Q: What does r2SCAN give for PtPd$_{4}$Cu$_{4}$ in No. 139?
A: The density of states within about 0.2 eV of the Fermi level is 0.683 states/eV per atom.

Q: What does LDA give for YAgCuIn in No. 216?
A: The density of states within about 0.2 eV of the Fermi level is 0.362 states/eV per atom and the mean Fermi velocity is 6.954 10⁵ m/s.